Simulation summary

- Na3SrNiGe in P4/nmm, #129, wavelength: 633, thickness: 10: DFT-PBEsol average C_abs/V of a small sphere in water (λ = 400–700 nm) 67.1 μm² per μm³, average C_abs/V of a small sphere in water (λ = 700–1350 nm) 5.5 μm² per μm³, mean imaginary relative permittivity ε″ due to interband transitions in the 800–2500 nm range 26.7
- Zr4RuPt in I422, #97, wavelength: 633, thickness: 10: DFT (r2SCAN) average C_abs/V of a small sphere in water (λ = 400–700 nm) 12.6 μm² per μm³, average C_abs/V of a small sphere in water (λ = 700–1350 nm) 4.3 μm² per μm³, mean imaginary relative permittivity ε″ due to interband transitions in the 800–2500 nm range 48.5
- Lu2Cd3Sn3 in Fmmm, wavelength: 633, thickness: 10: DFT (r2SCAN) average C_abs/V of a small sphere in water (λ = 400–700 nm) 13.9 μm² per μm³, average C_abs/V of a small sphere in water (λ = 700–1350 nm) 3.3 μm² per μm³, mean imaginary relative permittivity ε″ due to interband transitions in the 800–2500 nm range 48.7
- KMo6S8 in R-3, wavelength: 633, thickness: 10: DFT (r2SCAN) average C_abs/V of a small sphere in water (λ = 400–700 nm) 7.2 μm² per μm³, average C_abs/V of a small sphere in water (λ = 700–1350 nm) 3.4 μm² per μm³, mean imaginary relative permittivity ε″ due to interband transitions in the 800–2500 nm range 6.8